First-principles data

gas-phase dissociative electron attachment e⁻ + SbHMe2 → SbHMe + CH3⁻
functional: PBE0-D3(BJ)//ωB97X-D3(BJ)
remark: not checked against measurements
minimum energy thermochemically required for the reaction at 0 K: 2.49 eV

electron-attachment-induced fragmentation of vapor-phase MoO$_3$ into MoO$_2$⁻ and neutral O
functional: CCSD(T)//ωB97X-D3(BJ)
remark: not checked against measurements; a large triples correction
minimum energy thermochemically required for the reaction at 0 K: 3.91 eV

gas-phase ion-pair formation e⁻ + WCl5(SMe) → WCl5⁻ + SMe⁺ + e⁻
functional: r²SCAN-D4//ωB97X-D3(BJ)
remark: not checked against measurements
minimum energy thermochemically required for the reaction at 0 K: 7.58 eV

gas-phase dissociative ionization e⁻ + Se(NH2)(OiPr) → Se(OiPr)⁺ + NH2 + 2 e⁻
functional: ωB97M-V//ωB97X-D3(BJ)
remark: not checked against measurements
minimum energy thermochemically required for the reaction at 0 K: 10.94 eV

gas-phase dissociative electron attachment e⁻ + InMe(OH) → In(OH)⁻ + CH3
functional: CCSD(T)//ωB97X-D3(BJ)
remark: not checked against measurements
minimum energy thermochemically required for the reaction at 0 K: 0.51 eV

gas-phase ion-pair formation e⁻ + BMe2(OAc) → BMe(OAc)⁺ + CH3⁻ + e⁻
functional: PBE0-D3(BJ)//ωB97X-D3(BJ)
remark: not checked against measurements
minimum energy thermochemically required for the reaction at 0 K: 9.99 eV

electron-induced heterolysis Si(OH)$_3$ → Si(OH)$_2$⁺ + OH⁻ in the gas phase
functional: ωB97M-V//ωB97X-D3(BJ)
remark: not checked against measurements
minimum energy thermochemically required for the reaction at 0 K: 10.63 eV

gas-phase dissociative ionization e⁻ + TeH(NMe2) → TeH + NMe2⁺ + 2 e⁻
functional: r²SCAN-D4//ωB97X-D3(BJ)
remark: not checked against measurements; a ground state's spin is unsure; the ion is taken intact, though it has a lower isomer
minimum energy thermochemically required for the reaction at 0 K: 10.05 eV